Calculated properties

r²SCAN predicts that Ag2C2N2TeSe (P3m1) has a mean electron mass of 0.47 electron masses. PBEsol predicts that SnIn<sub>2</sub>Au<sub>4</sub> (R-3m, #166) has a lattice constant a of 3.528 Å, a lattice constant c of 40.76 Å, a density of 12.88 g/cm³ and a mean distance to the nearest neighbour of 2.805 Å. TM gives Ga<sub>2</sub>Y<sub>6</sub>O (Fm-3m, #225) a density of states within about 0.2 eV of the Fermi level of 0.875 states/eV per atom. PBEsol predicts that GaInCd<sub>2</sub>Ag<sub>2</sub> (Pm, #6) ((001) in-plane biaxial strain of +2.4%) has a volume of 19.8 Å³ per atom. SCAN predicts that chalcopyrite magnesium silicon arsenide (shear strain of +2.25% between the [100] and [001] directions) has a median energy of the optical transitions of 4.525 eV, an energy relative to the unstrained cell of 1.765 meV/atom and a shear stress of 1.080 GPa. PET-OMat-S (machine-learned potential) predicts that uranium antimonide (Pm-3m, #221) has an elastic Debye temperature of 157.5 K. rMS-RPBEl predicts that PbSn<sub>5</sub>Se<sub>8</sub> (C2/m, #12) (remark: doubtful: it includes the strain energy of another functional's geometry) has an energy of formation of -0.28 eV per atom. rev-vdW-DF2 predicts that indium telluride chloride (C2/m, #12) has a volume of 34.7 Å³ per atom. SevenNet-l3i5+D3(BJ) (machine-learned potential) gives Au2Bi2O2SSe (P4mm) a volume of 17.9 Å³ per atom. SCAN gives brookite titanium dioxide (shear strain of +4.5% between the [010] and [001] directions) a mean electron mass of 1.56 electron masses. As measured, unstrained TiO2 (anatase, I41/amd) has an electron mass of 1 m_e (single crystal). G0W0+BSE gives WMoZrO<sub>8</sub> (Cm, #8) (-1.5% strain applied along the [010] axis) a binding energy of the lowest direct exciton of 0.840 eV and a refractive index at 589 nm with excitons of 2.028. rSCAN gives Pt<sub>2</sub>HfSe<sub>6</sub> (C2/m, #12) (remark: doubtful: it includes the strain energy of another functional's geometry) an energy of formation of -0.77 eV per atom. MS-B86bl predicts that Sc<sub>6</sub>Mg<sub>2</sub>O (Fm-3m, #225) (at 3 GPa) has a volume of 20.6 Å³ per atom. PBEsol predicts that Ru4Si3Ge (R3) has a lowest optical phonon at the zone centre (negative if imaginary) of 149.2 cm⁻¹. rSCAN gives InCu<sub>2</sub>Ni<sub>2</sub>Sb (P-6m2, #187) (remark: doubtful: it includes the strain energy of another functional's geometry) an energy of formation of -0.02 eV per atom. PBEsol predicts that Mn<sub>3</sub>MoSe<sub>4</sub> (P-43m, #215) (remark: doubtful) has a net moment of 1.13 μB per atom. r²SCAN predicts that InAgMgSe<sub>2</sub>S (P1, #1) (P1-type order, 56% pairs of dissimilar atoms) has an energy relative to the Cm order of -13.95 meV/atom. r²SCAN predicts that TlSnAgS<sub>3</sub> (Cmcm, #63) (ε<sub>biax</sub> = +1.6% in the (001) plane, all other strains zero) has a mean distance to the nearest neighbour of 2.532 Å, a shortest distance from Sn to its first shell of neighbours of 2.617 Å and a longest distance from Sn to its first shell of neighbours of 3.078 Å. rSCAN gives cadmium indate (P-42m, #111) an energy of formation of -1.41 eV per atom. HISS+SOC predicts that PtNi<sub>3</sub>Nb<sub>8</sub> (C2/m, #12) has a volume of 15.6 Å³ per atom. r²SCAN predicts that Ni<sub>2</sub>YLaGe<sub>4</sub> (Amm2, #38) ((001) in-plane biaxial strain of +1.5%) has a volume of 18.7 Å³ per atom. HSE06 gives Pd<sub>4</sub>Os<sub>3</sub> (C2/m, #12) (constrained to the Fe<sub>3</sub>Pd<sub>4</sub> lattice) a density of states within about 0.2 eV of the Fermi level of 0.759 states/eV per atom. HSE06 gives MnMgBr<sub>6</sub> (P312, #149) a calculated band gap of 0.58 eV. HSE06 predicts that AlInCu<sub>2</sub>O<sub>4</sub> (P2/m, #10) (at 1.5 GPa) has a calculated band gap of 2.56 eV.